Crystal & Symmetry & Case & Functional & Defect donor level below the conduction band edge [eV] & Depth of the impurity acceptor level above the top of the valence band [eV] & Depth ΔE of the deepest defect level from the closer of E$_{c}$ and E$_{v}$ [eV] \\
\hline
YAuS2 & R-3m & P on S's site & r2SCAN+rVV10, against HSE06's band edges & 2.20 & 0.98 & 0.98 \\